In3AsSb2 (P3m1), (11-20) surface, 9.0 Å film; DFT-PBE (remark: doubtful: it includes the strain energy of another functional's geometry); surface energy: 0.36 J/m²
Ni2GeSi(001) surface (P2_1/m, #11), d_slab = 11.3 Å; PET-OMat-S (machine-learned potential); surface energy: 1.25 J/m²
Fe2CoNi(110) surface (Pmmm, #47), d_slab = 8.2 Å; DFT-PBE; surface energy: 2.12 J/m²
VO2(B) (C2/m), (001) surface, 18.5 Å film; revPBE (remark: doubtful: it includes the strain energy of another functional's geometry); surface energy: 0.31 J/m²
GeSi2N4(010) surface (P2_1/m, #11), d_slab = 7.4 Å; DFT-PBE (remark: doubtful: it includes the strain energy of another functional's geometry); surface energy: 2.40 J/m²
AlBN2(010) surface (Cm, #8), d_slab = 5.4 Å; PET-OMat-S (machine-learned potential); surface energy: 1.51 J/m²
Cd5SSe4(100) surface (Imm2, #44), d_slab = 8.7 Å; Stillinger-Weber (force field); surface energy: 0.80 J/m²
CdHgSeTe(11-20) surface (P3m1, #156), d_slab = 9.1 Å; DFT-PBE; surface energy: 0.11 J/m²
FeSbS (P21/c), (010) surface, 11.7 Å film; DFT (LDA) (remark: doubtful: it includes the strain energy of another functional's geometry); surface energy: 1.55 J/m²
TiRhCoAl(110) surface (P4mm, #99), d_slab = 8.5 Å; DFT-r2SCAN (remark: doubtful: it includes the strain energy of another functional's geometry); surface energy: 1.73 J/m²
Pt2GeSi(100) surface (Pmma, #51), d_slab = 7.3 Å; DFT-PBEsol; surface energy: 0.85 J/m²
TaNb3N4(100) surface (Imm2, #44), d_slab = 7.4 Å; DFT-PBE (remark: doubtful: it includes the strain energy of another functional's geometry); surface energy: 2.59 J/m²
Ba2Li2CS(11-20) surface (P-6m2, #187), d_slab = 8.3 Å; DFT-PBEsol; surface energy: 0.50 J/m²
L10 NiPt (P4/mmm), (110) surface, 3.8 Å film; LDA (VWN) (remark: doubtful: it includes the strain energy of another functional's geometry); surface energy: 2.64 J/m²
SnC (P3m1), (11-20) surface, 3.5 Å film; PET-OMat-S (machine-learned potential); surface energy: 0.69 J/m²
YGaAlN3 (P21), (100) surface, 5.1 Å film; DFT-PBE; surface energy: 1.50 J/m²
TiNbC2(11-20) surface (R-3m, #166), d_slab = 4.6 Å; DFT-PBEsol; surface energy: 3.81 J/m²
Ni3Zn2Ga(110) surface (P4/mmm, #123), d_slab = 5.9 Å; DFT (LDA) (remark: doubtful: it includes the strain energy of another functional's geometry); surface energy: 1.89 J/m²
Nb2AsP(100) surface (Imm2, #44), d_slab = 8.4 Å; DFT (LDA); surface energy: 2.86 J/m²
RuCoGeSi(100) surface (P2_1, #4), d_slab = 13.9 Å; DFT-PBEsol; surface energy: 2.20 J/m²
gamma-CuTi-type TiAg(100) surface, d_slab = 8.6 Å; PET-OMat-S (machine-learned potential); surface energy: 1.53 J/m²
SrMg2CO(11-20) surface (P3m1, #156), d_slab = 7.5 Å; DFT (LDA) (remark: doubtful: it includes the strain energy of another functional's geometry); surface energy: 0.93 J/m²
TaW3Si8(010) surface (Cmmm, #65), d_slab = 7.9 Å; PET-MAD-S 1.6 (machine-learned potential); surface energy: 2.11 J/m²
TaN (P-62m), (10-10) surface, 12.0 Å film; DFT-PBE (remark: doubtful: it includes the strain energy of another functional's geometry); surface energy: 2.91 J/m²